Computed values

## MnNi5P [P4/mmm, no. 123], neutral Ni-on-P antisite (Ni_P), 28-atom supercell
r2SCAN results
average DOS within approximately ±0.4 eV of the Fermi level: 0.748 states/eV per atom
spin polarization near the Fermi level: -23.43 %
total magnetization of the cell: 21.42 Bohr magnetons
highest spin magnetic moment among all atomic sites: 3.703 Bohr magnetons

## DyCd (110) surface [Pm-3m, no. 221], 5.3 Å slab
PBEsol+SOC results
net magnetic moment μ: 2.30 μ_B/atom

## V7Ru [Im-3m, no. 229], neutral Ru-on-vanadium antisite (Ru_V) (next to 2 Ru and 6 V), 32-atom supercell
r2SCAN-L results
average DOS within approximately ±0.4 eV of the Fermi level: 1.231 states/eV per atom

## InN, Mn on the In site (Mn_In), 12.5% Mn doping
r2SCAN results
lattice parameter along the a axis: 3.509 Å
c: 5.672 Å
average distance from the dopant site to its 4 nearest neighbors: 2.010 Å
change in cell volume per atom: -2.990 %

## Zr2Co [I4/mcm, no. 140]
PBEsol+DMFT results
largest paramagnetic-state d-shell local moment at long times: 0.153 Bohr magnetons
maximum short-time (τ = 0) d-shell moment: 1.443 Bohr magnetons
quasiparticle mass enhancement factor m*/mb: 1.128

## GaAl6As7 [R3, no. 146], neutral Al-site vacancy (V_Al) (site 2 of 2), 56-atom supercell
HSE06 results
average displacement of first-nearest-neighbor atoms away from the defect site: -0.048 Å
largest displacement of a host atom: 0.084 Å

## Mg2CuInSe4 [Cm, no. 8], neutral Se-site vacancy (V_Se) (next to 1 In and 3 Mg), 32-atom supercell
HSEsol results
computed energy separation between the highest filled and lowest empty states: 0.806 eV

## AsNbO4 [P-1, no. 2], nanosheet, thickness of 2 layers
rVV10 results
ionization energy: 6.32 eV

## KNa4I5 [I4/mmm]
PET-MAD-S 1.6+D3(BJ) (machine-learned potential) results
lowest zone-centre optic mode frequency (negative when imaginary): 25.97 cm⁻¹

## Au2In (101) surface [I4/mcm, no. 140], 13.6 Å slab
PBEsol results
remark: doubtful
average DOS within approximately ±0.2 eV of the Fermi level: 0.340 states/eV per atom

## InAlPAs [I212121], Ge substituting for Al, 1 in 8
HSE06 results
computed largest gap near EF: 1.443 eV
computed energy separation between the highest filled and lowest empty states: 0.000 eV

## TiNi2Al5 [P2/m, no. 10], Ga on the Al site (Ga_Al) (site 3 of 4), substitution level 1/20
HSE06 results
average DOS within approximately ±0.4 eV of the Fermi level: 0.416 states/eV per atom

## WTaMoRu5 [Cm, no. 8]
PET-OMat-S (machine-learned potential) results
formation enthalpy: -0.08 eV per atom

## DyAgTe2 [P-421m], (100) surface, 3.5 Å film
PET-OMat-S (machine-learned potential) results
surface formation energy: 0.49 J/m^2

## Ca2Rh2Fe2AsP3 [C2, no. 5]
r2SCAN results
average DOS within approximately ±0.4 eV of the Fermi level: 0.479 states/eV per atom
CaRhFeP2–CaRhFeAs2 mixing energy (I-4m2 endmembers as reference): 4.142 meV atom⁻¹

## Li2ZnGeS4 [Pc, no. 7], Ga on the Ge site (Ga_Ge), substitution level 1/4
r2SCAN results
lattice parameter along the a axis: 6.273 Å
unit-cell edge length b: 6.503 Å
c: 10.04 Å
average distance from the dopant site to its 4 nearest neighbors: 2.272 Å
change in cell volume per atom: -0.090 %